Computed values

crystal	space group	case	functional	remark	result
Ru3Pt	No. 51	-	r²SCAN	-	net moment 0.0 μB per atom
Y2RuRh	No. 225	(110) facet	r²SCAN	on (110), next to Ru and Y	energy of CH4's fragments side by side in r2SCAN -1.47 eV
LiSrCuGeSe4	I-4	(100) surface	r²SCAN	-	ionization potential 5.3 eV
K4Zn2OS3	No. 8	-	HSE06	-	computed least direct gap 3.60 eV
Ag3SiO4	No. 161	-	r²SCAN	-	shear modulus 23 GPa; Young's modulus 65 GPa
ZnBeO2	No. 33	-	HSE06	-	energy of formation -2.2 eV per atom
BiTi6S13F	R3	-	HSE06+D3	-	volume 21 Å³ per atom
CaMgBi	I4/mmm	-	r2SCAN+rVV10	-	elongation of the equilibrium shape 1; flatness of the equilibrium shape 1.34; share of the equilibrium shape on its main form of face 33 %; mean surface energy of the equilibrium shape 0.68 J/m²; formation energy of a 5 nm particle -0.568 eV per atom; sphericity of the equilibrium shape 0.90